Cu2 Ti1 Zr3 [#123] by r2SCAN → magnetic moment 0.17 μB per atom
Ge2 Rh3 Sc3 Si1 [#189] by r2SCAN → formation energy -1.12 eV atom⁻¹
K6 O2 S1 [#12] by r²SCAN+rVV10 → V/N 30.7 Å3/atom
C<sub>2</sub>HCl<sub>5</sub> [#14] by r²SCAN with spin–orbit coupling → spin-orbit-induced spin splitting in the valence band 0.00 meV, VB spin-splitting coefficient α 0.00 eV Å, conduction-band spin splitting Δ<sub>c</sub> 0.00 meV, conduction band spin splitting parameter α<sub>c</sub> 0.00 eV Å
Ca1 Mg6 Ni1 O8 [#123] by r²SCAN+U → modulus of rigidity 118 GPa, Young's modulus of elasticity 285 GPa, transverse contraction ratio 0.20, D<sub>calc</sub> 3.90 g cm⁻³, bulk modulus (K) 160 GPa, universal anisotropy 0.04
TaRuTe4 [Pmn21] by r²SCAN+rVV10 → elastic stiffness C44 5.6 GPa, elastic stiffness C55 21.5 GPa, elastic stiffness C66 29.9 GPa
C<sub>7</sub>H<sub>9</sub>AgF<sub>4</sub>O<sub>4</sub>S<sub>2</sub> [#2] by HSE06 → calculated minimum direct band gap 4.33 eV, bandgap calculated with spin–orbit coupling (SOC) 4.27 eV
O15 Sr3 Ta5 [#127] by r2SCAN → Ta 5d electron count per atom (filled states) 2.4, centre of gravity of the occupied Ta 5d states with respect to the Fermi energy -7.22 eV, O 2p electron count per atom (filled states) 5.0, centre of gravity of the occupied O 2p states with respect to the Fermi energy -5.98 eV